DFT results

Q: What does r2SCAN meta-GGA give for an O atom (bonded to 3 Ga; 3.73 Å from the defect) at interstitial H (charge +1; as a hydroxyl; nearest metals Ga at 2.5 Å, Ga at 2.5 Å, Zn at 2.5 Å, Zn at 2.5 Å and Ga at 2.6 Å) in amorphous Ga-Zn oxide (Ga:Zn = 5:1) (remark: such values missed their lab check; a learned potential made the glass; includes a lasting rearrangement of the glass)?
A: The NQCC C_Q for ¹⁷O is 5.26 MHz and the asymmetry ηQ of the quadrupole coupling tensor is 0.29.